When a 2D sheet of WRe<sub>2</sub>S<sub>3</sub>Se<sub>3</sub> (-2% biaxial strain in its plane) is calculated with DFT-PBE, the energy relative to the unstrained cell is 10.11 meV/atom and the mean in-plane stress, positive in tension is -2.715 N/m.